First-principles data

When the (11-20) PtPd3 surface (space group No. 187) (8.2 Å film) is calculated with PBEsol (remark: doubtful), the near-Fermi-level density of states (DOS, window half-width ≈ 0.2 eV) is 2.197 states/eV per atom.
We ran PBEsol on an As-on-Si substitution (AsSi) in La2AlSi (space group No. 26) (1 in 8) and found that its substitutional energy is -1.10 eV.
We ran HSE06 on Mg25Sn2Te27 (space group No. 160) (far pair) and found that its E_int of the pair (< 0 for attraction) is -0.057 eV.
When a neutral Hg-on-Zn antisite (site 2 of 2) in MgHg3Zn2S6 (space group Cm) (36-atom cell, from the pure elements) is calculated with N12 (remark: doubtful: it includes the strain energy of another functional's geometry), the E_form is 1.20 eV.
We ran TM on the (11-20) surface of cesium hexafluoroaurate (CsAuF6) (space group No. 166) (16.1 Å film) (remark: doubtful: it includes the strain energy of another functional's geometry) and found that its surface energy per unit area is 0.10 J/m2.
We ran r2SCAN on a Cd-on-Nb substitution (CdNb) in C15 NbCo2 (space group No. 227) (1 in 8) and found that its near-Fermi-level density of states (DOS, window half-width ≈ 0.4 eV) is 1.057 states/eV per atom, its DOS spin polarization near EF is -13.93 %, its total magnetic moment per cell is 27.51 μB and its maximum local spin moment is 1.781 μB.
When a Pb-on-Ru substitution (PbRu) in TiSi2-type RuAl2 (1 in 8) is calculated with vdW-DF-cx (remark: doubtful: it includes the strain energy of another functional's geometry), the substitutional energy is 5.96 eV.
When BaSnS3 (space group No. 62) is calculated with r2SCAN, the volume per atom is 24.9 A^3/atom.